{"formula": "Si on Ga's site near the interface of amorphous Al2O3 on β-Ga2O3(-201)", "case": "depth 2.3 Å in β-Ga₂O₃ (from interface 1)", "xc": "HISS", "remark": "one site in one model; shallow levels aren't counted", "stable charge across the gap of β-Ga2O3 [e]": 1}